{"compound": "Na9CaZr24N36", "space_group": "P-1", "method": "r²SCAN", "formation energy [eV/atom]": -1.6}
{"compound": "KBi(BO3)2", "space_group": "R-3", "system": "(0001) facet", "method": "HSE06, as a correction to r2SCAN+rVV10", "IP (HSE06) [eV]": 5.50}
{"compound": "LiBeB5As", "space_group": "Cmce", "method": "HSE", "calculated Eg [eV]": 3.0}
{"compound": "NbMn", "space_group": "Pm-3m", "system": "(111) facet, no spin", "method": "r²SCAN", "work function Φ [eV]": 3.7}
{"compound": "Bi3Ir3O11", "space_group": "Pn-3", "system": "neutral missing oxygen atom, O-rich", "method": "r²SCAN", "defect formation enthalpy ΔHf [eV]": 2.5}
{"compound": "RbY21Ni14Si14Cl14", "space_group": "R-3", "method": "r2SCAN+rVV10", "elongation of the equilibrium crystal shape": 1, "ECS flatness": 10.61, "largest {hkl} Wulff area fraction [%]": 85, "ECS sphericity": 0.43}
{"compound": "Ba16Ag15Sb15PH", "space_group": "Amm2", "method": "r2SCANh", "calculated density [g/cm^3]": 6.23, "decomposition energy (negative if stable) [meV atom⁻¹]": 10}
{"compound": "Mn3Si2O(PO4)6", "space_group": "R-3", "method": "r2SCAN+U", "calculated density [g/cm^3]": 2.90, "decomposition energy (negative if stable) [meV atom⁻¹]": -2}
{"compound": "ThRh3Au2", "space_group": "Cmmm", "method": "r²SCAN", "magnetic moment [μB per atom]": 0.0}
{"compound": "ZnSiSb2", "space_group": "I-42d", "method": "r²SCAN", "magnetic moment [μB per atom]": 0.0}
{"compound": "α-LiGaO2", "method": "a fit to the RPA's screening (on r2SCAN's bands)", "range-separation parameter of the model dielectric function [Å⁻¹]": 1.47}
{"compound": "Hg13Te2", "space_group": "P-3m1", "method": "r2SCAN+rVV10", "atomic volume [Å^3/atom]": 26}
{"compound": "Ta7B2C6", "space_group": "P-3m1", "method": "r²SCAN", "magnetic moment [μB per atom]": 0.0}
{"compound": "chalcopyrite CdSnAs2", "method": "HSE", "atomic volume [Å^3/atom]": 28}
{"compound": "zincblende BeS", "observed": "formation enthalpy = -56.1 kcal/mol, or -1.22 eV/atom (298 K)", "method": "r²SCAN", "formation energy [eV/atom]": -1.2}
{"compound": "Ti3WC4", "space_group": "Cmmm", "method": "r²SCAN", "calculated density [g/cm^3]": 7.69, "decomposition energy (negative if stable) [meV atom⁻¹]": 23, "atomization energy per atom [eV/atom]": 7.34, "Fermi-level density of states [per eV per atom]": 0.33}
{"compound": "Al3O4(OH)", "space_group": "Cc", "method": "r²SCAN", "magnetic moment [μB per atom]": 0.0}
{"compound": "KBC7", "space_group": "P6/mmm", "method": "r²SCAN", "atomic volume [Å^3/atom]": 13}
{"compound": "Ag2S", "space_group": "Pn-3m", "method": "r2SCAN+rVV10", "magnetic moment [μB per atom]": 0.0}
{"compound": "Co10GeB3", "space_group": "Fm-3m", "method": "r²SCAN", "atomic volume [Å^3/atom]": 10}
{"compound": "VCoP", "space_group": "P-62m", "method": "r²SCAN", "magnetic moment [μB per atom]": 0.0}
{"compound": "LiAl3", "space_group": "I4/mmm", "system": "(112) facet", "method": "r²SCAN", "surface energy per unit area [J/m2]": 0.7}
{"compound": "Ag2CrVSe4", "space_group": "Cm", "method": "r2SCAN+rVV10", "atomic volume [Å^3/atom]": 21}
{"compound": "Ba4PdPt3Si4", "space_group": "P1", "method": "r²SCAN", "shear modulus [GPa]": 22, "Young's modulus [GPa]": 57}